Simulation summary

formula  space group  system  method  remark  ΔEf [eV atom⁻¹]
ZrS0.333Se2.667  P2_1/m  random substitutional alloy  r2SCAN+rVV10  -  -1.26
Rh2TiTe3  P2_1/m  -  r2SCAN+rVV10  -  -0.52
YMgAl0.238Zn0.762  P-62m  random substitutional alloy  r²SCAN  -  -0.32
V0.75Mo2.25Si  Pm-3n  random alloy  r²SCAN  -  -0.42
Zr5Ge0.75Ga2.25  P6_3/mcm  random substitutional alloy  r²SCAN  -  -0.67
Na2SeI6  R-3  -  r2SCAN+rVV10  -  -0.62
TaNbSe3  P2_1/m  random substitutional alloy  r²SCAN  -  -0.94
Lu2Ru0.25Ti1.75O7  Fd-3m  random substitutional alloy  r²SCAN  The cell didn't keep the structure that is given, since the atoms of one kind of site moved 0.18 Å together, so its values are those of a distorted form  -3.45
kappa-Zr9Mo4Ni  -  -  r²SCAN  -  -0.13
BaCu3O4  Cmmm  -  r²SCAN  -  -1.31
Cu2ScO4  I41/a  -  r²SCAN  -  -1.82
ordered GeSe0.75S0.25  P-1  -  r2SCAN+rVV10  -  -0.23
La3Ir0.625Ta0.375O7  Cmcm  random substitutional alloy  r²SCAN  -  -3.15
BaZr0.2Si0.8(PO4)2  C2/m  random substitutional alloy  r²SCAN  -  -2.87
Zr5Pt0.75Sb2.25  P6_3/mcm  random substitutional alloy  r²SCAN  -  -0.80
hollandite-type KCr4O8  -  -  r²SCAN  -  -2.27